First-principles data

compound & space group & system & functional & remark & result \\
\hline
FeCoSi (010) & Pnma & slab thickness = 5.6 Å & DFT-HSE06 & doubtful & work function 4.7 eV \\
orthorhombic barium disilicide & Pnma & Ag replacing Si (Ag_Si) (site 2 of 3), substitution level 1/16 & DFT-PBEsol & doubtful & net spin moment of the cell 0.274 μB; largest spin moment on one atom 0.026 μB \\
BaOsFeO6 & P312 & - & CHGNet 0.3.0 (machine-learned potential) & - & elastic constant C44 22.33 GPa; Poisson's ratio (Hill average) 0.351; longitudinal speed of sound in a polycrystal 3.874 km/s; transverse speed of sound in a polycrystal 1.855 km/s; elastic Debye temperature 249.0 K \\
Mn2CoS2O4 & Cm & - & DFT-HSE06 & doubtful: it includes the strain energy of another functional's geometry & energy of mixing from Mn2CoO6 and Mn2CoS6 in the C2/m structure 56.60 meV/atom \\
La4BiTe7 & P-4m2 & neutral Te vacancy (site 1 of 5), 24-atom cell, from the pure elements & PET-OMAD-S (machine-learned potential) & - & defect formation energy 1.7 eV \\
NiGaF6 & R-3 & Zn replacing Ga (Zn_Ga), substitution level 1/4 & DFT-PBEsol & - & density of states within about 0.4 eV of the Fermi level 0.254 states/eV per atom; spin polarisation near the Fermi level 79.56 %; net spin moment of the cell 3 μB; largest spin moment on one atom 0.771 μB \\
NaLi2Sb & Fm-3m & neutral Sb vacancy defect (Vac_Sb), supercell of 32 atoms & DFT-r2SCAN & doubtful & theoretical widest gap near the Fermi level 0.204 eV \\
BaCa2MgSn2O8 & P-3 & - & DFT-PBEsol & - & mean electronic relative permittivity 3.947; long-wavelength refractive index (mean over directions) 1.987; birefringence (extraordinary less ordinary index) 0.065 \\
Sr4HgPb2 & R-3m & Ga replacing Pb (Ga_Pb), substitution level 1/8 & DFT-r2SCAN & - & theoretical gap between filled and empty levels 0.000 eV \\
ZrW2CrMo2N6 & P312 & - & DFT-PBEsol & - & density 10.96 g/cm³; mean distance to the nearest neighbour 2.140 Å; lattice constant a 4.942 Å; lattice constant c 5.636 Å; mean distance from Mo to its 6 nearest neighbours 2.177 Å; mean distance from Cr to its 6 nearest neighbours 2.141 Å \\
MoSi2-type Ti2Pd & I4/mmm & Re substituting for Pd, 1 in 9 & vdW-DF3-opt2 & - & density of states within about 0.4 eV of the Fermi level 0.805 states/eV per atom \\
Ti2Ni & Fd-3m & - & N12 & - & density of states within about 0.4 eV of the Fermi level 1.559 states/eV per atom \\
Hf2VS4Te2 & - & freestanding sheet & r2SCAN+D3(BJ) & - & work function 5.8 eV \\
Sn4GeTe5 & C2/m & neutral Li interstitial, 30-atom cell & DFT-r2SCAN & - & largest shift of a host atom 0.288 Å \\
Pb2Sn2S3Te & P-1 & (100) surface, 6.9 Å film & DFT-PBEsol & doubtful: the cells may differ in a second way, such as a distortion that only some of them made, so their differences needn't come from the stated change & surface energy 0.6 J/m² \\
iron disilicide (FeSi2) & P4/mmm & Pt replacing Si (Pt_Si), 6.25% Pt substitution & DFT-PBEsol & - & density of states within about 0.4 eV of the Fermi level 0.386 states/eV per atom \\